Simulation summary

formula, space group, case, method, theoretical E_gap [eV]
TaNbW2Mo4, P2/m, -, DFT-HSE06, 0.00
HfIr2In, I4/mmm, -, optB88-vdW, 0.00
Hf5W4, I4/mmm, -, DFT-PBEsol, 0.00
Mn2Cu2N, P4/mmm, -, DFT-HSE06, 0.00
CaSn2S5 (110), P-1, 7.7 Å slab, DFT-HSE06, 1.65
cubic Rb3Bi, -, -, DFT-HSE06, 0.51
Mg2AlIn3Te8, C2, -, DFT-PBEsol, 0.69
Pb2STe (001), C2/m, 21.5 Å slab, HLE16, 1.25